Formula; Space group; Functional; Remark; ZnRh₂O₄–CdRh₂O₄ mixing energy (Fd3̄m endmembers as reference) [meV atom⁻¹]
ZnCdRh₄O₈; F4̄3m, #216; PBEsol+U; doubtful: it includes the strain energy of another functional's geometry; 12.37